Calculated properties

Compound, Case, Theory, Remark, "Energy of vacancy formation (uncorrected, O2 reservoir at 0 K) [eV]"
(001)-oriented polar orthorhombic Hf0.5Zr0.5O2 (space group Pca2_1) between short-circuited titanium-terminated TiN(111) electrodes, "8 cation planes thick, ordered alloy, rock-salt TiN strained to fit the film, abrupt single-domain model, polarization counted from cubic fluorite, polarized from bottom to top, with one O vacancy in the outermost layer at the bottom interface, one per 79 Å², neutral cell", LDA on r²SCAN+rVV10 geometries, not checked against measurements; the film became distorted at an interface, 6.03
metal-ferroelectric-metal stack of (111)-oriented Pca2_1 Hf0.5Zr0.5O2 and Rh(111) electrodes at zero bias, "6 cation planes thick, ordered alloy, fcc Rh strained to fit the film, abrupt single-domain model, polarization counted from cubic fluorite, polarized from bottom to top, with one O vacancy just under cation plane 6 from the bottom (by its place in the cubic fluorite), on a site that is threefold in the bulk, one per 45 Å², neutral cell", RPBE on r²SCAN+rVV10 geometries, not checked against measurements, 4.09
ferroelectric o-phase (Pca21) Hf0.5Zr0.5O2 (001) layer between two grounded Mo (110) contacts, "8 cation planes thick, ordered alloy, bcc Mo strained to fit the film, abrupt single-domain model, polarization counted from cubic fluorite, polarized from bottom to top, with one O vacancy between cation planes 2 and 3 from the bottom, on a site that is threefold in the bulk, one per 79 Å², neutral cell", RPBE on r²SCAN+rVV10 geometries, not checked against measurements, 5.63
ferroelectric o-phase (Pca21) Hf0.5Zr0.5O2 (111) layer between two grounded Ru (0001) contacts, "6 cation planes thick, ordered alloy, hcp Ru strained to fit the film, abrupt single-domain model, polarization counted from cubic fluorite, polarized from bottom to top, with one O vacancy just under cation plane 2 from the bottom (by its place in the cubic fluorite), on a site that is threefold in the bulk, one per 45 Å², neutral cell", RPBE on r²SCAN+rVV10 geometries, not checked against measurements; the defect is spread over several sites, 4.31